DFT results

At the r²SCAN + SOC level, Ag2GeSe2S [Cmc21, orthorhombic] (remark: The undoped crystal's own electrons and holes change the coefficient by 10 μV/K or more up to 10¹⁸ per cm³ at 600 K and up to 10¹⁹ at 900 K, and the second set's often at heavier doping and lower temperature too. Those values, of which some even have their sign reversed, hang on the gap, and on giving electrons and holes the same relaxation time. r2SCAN usually makes a gap too narrow. HSE06 gives these bands a gap of 1.05 eV) shows a S_undoped(300 K) with DOS scattering of -799 uV/K, a S_undoped(600 K) with DOS scattering of -398 uV/K and a S_undoped(900 K) with DOS scattering of -262 uV/K.
At the r²SCAN + SOC level, Sn3GeTe4 [R3m, rhombohedral] (remark: The undoped crystal's own electrons and holes change the coefficient by 10 μV/K or more up to 10¹⁸ per cm³ at 300 K, up to 10¹⁹ at 600 K and up to 10¹⁹ at 900 K, and the second set's often at heavier doping and lower temperature too. Those values hang on the gap, and on giving electrons and holes the same relaxation time. r2SCAN usually makes a gap too narrow. HSE06 gives these bands a gap of 0.17 eV) shows a S_undoped(300 K) with DOS scattering of 88 uV/K, a S_undoped(600 K) with DOS scattering of 100 uV/K and a S_undoped(900 K) with DOS scattering of 81 uV/K.